First-principles data

Formula; Symmetry; Case; Theory; Remark; Result
theta-Al2O3; -; interstitial hydrogen atom paired with magnesium on the aluminum site (H_i–Mg_Al), charge +1, spin 1/2, on the Al site with 6 O at a mean 1.93 Å, about C1 symmetry, nucleus: O with 2 Al at 1.83 to 1.98 Å and 1 Mg at 2.11 Å, with the most spin; hybrid DFT (HSE06); HSE06, which gave the structure, may spread the hole too far; "isotropic ¹⁷O hyperfine coupling a -50.9 MHz; axial ¹⁷O hyperfine coupling b (A∥ = a + 2b) -121 MHz; quadrupole coupling eQVzz/h of ¹⁷O -13.7 MHz; field-gradient asymmetry η 0.30; net spin on the atom (in its Voronoi cell) 0.803 electrons; net s spin on the atom (in its PAW sphere) 0.012 electrons"
monoclinic HfO2; P21/c; C on O's site next to W on Hf's site, charge +1, spin 1/2, on the O site with 4 Hf at a mean 2.20 Å, about C1 symmetry, nucleus: O with 1 W at 1.96 Å and 2 Hf at 2.15 to 2.16 Å, 2.62 Å from the atom with the most spin; DD-PBE0 on HSE06 geometries; this charge is never the stable one; "isotropic ¹⁷O hyperfine coupling a -10.1 MHz; axial ¹⁷O hyperfine coupling b (A∥ = a + 2b) -5.14 MHz; quadrupole coupling eQVzz/h of ¹⁷O -3.13 MHz; net spin on the atom (in its Voronoi cell) 0.029 electrons"